Computed values

C3H7Br2NO2Pb (P21/c, monoclinic) / r²SCAN+rVV10 / density of states effective mass for electrons 0.80 m₀ / Nc at 300 K 1.8e+19 per cm³ / energy offset of the second conduction band from the first 0.00 eV / hole eff. mass 0.56 m₀ / hole density-of-states effective mass 1.2 m₀ / effective density of states for holes at T = 300 K 3.2e+19 per cm³
niobium digermanide (I4/mmm, tetragonal) / r2SCAN / heat of formation -0.2 eV per atom [measured: NbGe2 (hexagonal, P6222): formation enthalpy -87.1 kJ/mol (298 K, derived from disproportionation temperature and thermodynamic data)]
KCeGeSe4 (P21, monoclinic) / r²SCAN+rVV10 / opposite-spin valence band edge below the VBM 0.96 eV / spin splitting between the conduction band edges 0.18 eV
La3SiN4F (Pnma, orthorhombic) / r²SCAN shifted to the HSE06 gap / refractive index in the long-wavelength limit 2.45 / optical dielectric constant 5.99 / refractive index at 589 nm 2.56 / long-wavelength birefringence 0.079 / birefringence at 589 nm 0.089 / Abbe number Vd 16